DFT results

r2SCAN+U+rVV10 gives RbScVBr$_{6}$ in P$\bar{3}$1c, trigonal a mean electron mass of 28.00 electron masses.